Calculated properties

crystal	symmetry	case	functional	result
wurtzite-derived Zn3MoN4	-	-	TASK	calculated bandgap 2.70 eV
GeSiO4	I-4	-	DFT (r2SCAN)	largest principal value of the lattice thermal conductivity tensor at room temperature calculated with the r²SCAN functional 13.17 W/(m·K)
PbGe2O6	P-31m, No. 162	temperature: 300, mass of: Pb, mass: 91.2	Boltzmann equation in r²SCAN, with Pb's mass set to 91.2	Tr(κph)/3 at room temperature from the phonon Boltzmann equation at the r2SCAN level, with one atomic species assigned a different mass 21.31 W/(m·K); largest principal value of the r2SCAN BTE lattice thermal conductivity tensor at room temperature with the mass of one element artificially altered 22.55 W/(m·K); minimum over directions of the lattice thermal conductivity κl at room temperature from r2SCAN Boltzmann transport with mass substitution on one element 18.83 W/(m·K); ratio of κph along the most conductive direction to that along the least conductive at room temperature with one element assigned a different mass (Boltzmann transport, r²SCAN meta-GGA) 1.20; mean phonon thermal conductivity of the isotopically pure crystal at room temperature from the Boltzmann transport equation in r2SCAN, with the mass of one element altered 21.69 W/(m·K); mean phonon Γ/ω at room temperature (r2SCAN BTE, atomic mass of one species altered) 1.04 %
Pd3Te2	Cmcm, No. 63	-	DFT (r2SCAN)	ωp,mid/ωp,max (principal values) 0.95; solar absorption efficiency of a flat surface 35 %; luminous transmittance in daylight (10 nm film) 38 %; plasmonic quality factor −ε1/ε2 at 800 nm 0.71; R at 800 nm 72 %; ΔR between polarizations at 800 nm 0 points